First-principles data

[r2SCAN] Ba2Ag2CoO2Se2 in I4/mmm: shortest Co–O bond length = 2.08 Å, shortest Ba–O bond length = 2.75 Å, shortest Ag–Se bond length = 2.76 Å
[r2SCAN] Y5Pd2Sb in I4/mcm: shortest Y–Pd bond length = 2.99 Å, shortest Y–Sb bond length = 3.28 Å
[r2SCAN] ordered Hf0.5Zr0.5Fe2 in F-43m, #216: NN Fe–Fe separation = 2.49 Å, shortest Hf–Fe bond length = 2.93 Å, shortest Zr–Fe bond length = 2.93 Å
[r²SCAN+rVV10] La3Au2As4 in C2/m, #12: shortest Au–As bond length = 2.56 Å, shortest La–As bond length = 2.99 Å
[r2SCAN] MoRu2 in C2/m, #12: NN Ru–Ru separation = 2.62 Å, shortest Mo–Ru bond length = 2.63 Å
[r²SCAN+rVV10] NaGaSn2Br6 in R3, #146: shortest Sn–Br bond length = 2.81 Å, shortest Na–Br bond length = 2.94 Å, shortest Ga–Br bond length = 3.09 Å
[r2SCAN] ZrGaAl in Pnma, #62: shortest Ga–Al bond length = 2.52 Å, shortest Zr–Ga bond length = 2.84 Å
[r2SCAN] MgIr2Al in P4/mmm, #123: shortest Ir–Al bond length = 2.58 Å, shortest Mg–Ir bond length = 2.68 Å
[r2SCAN] CuAlSnSe4 in Imma: shortest Cu–Se bond length = 2.43 Å, shortest Al–Se bond length = 2.59 Å, shortest Sn–Se bond length = 2.69 Å
[r²SCAN+rVV10] TlSbSeS in P-1, #2: shortest Sb–S bond length = 2.47 Å, shortest Sb–Se bond length = 2.58 Å, shortest Tl–S bond length = 3.08 Å
[r²SCAN+U] Dy5Mo2O12 in C2, #5: shortest Mo–O bond length = 1.87 Å, shortest Dy–O bond length = 2.22 Å
[r2SCAN] Nb2RuIr5 in Pbam, #55: shortest Nb–Ir bond length = 2.73 Å, shortest Nb–Ru bond length = 2.73 Å, NN Ir–Ir separation = 2.75 Å